Computed values

α-Al2O3, pair made of aluminum-site silicon and aluminum-site carbon, charge -1, spin 1/2, about C1 symmetry, nucleus: Al with 6 O at 1.81 to 2.07 Å, 2.82 Å from the atom with the most spin; PBEsol on HSE06 geometries (remark: the isotropic part lacks core polarization); isotropic ²⁷Al hyperfine coupling a: 25.8 MHz; axial ²⁷Al hyperfine coupling b (A∥ = a + 2b): 1.86 MHz
wurtzite AlN, pair made of aluminum-site magnesium and aluminum-site lithium, charge 0, spin 3/2, about Cs symmetry, nucleus: Al with 4 N at 1.86 to 1.89 Å, 1.86 Å from the atom with the most spin, mean of 2 alike; DD-PBE0 on HSE06 geometries (remark: the isotropic part lacks core polarization); isotropic ²⁷Al hyperfine coupling a: -9.20 MHz; axial ²⁷Al hyperfine coupling b (A∥ = a + 2b): 0.36 MHz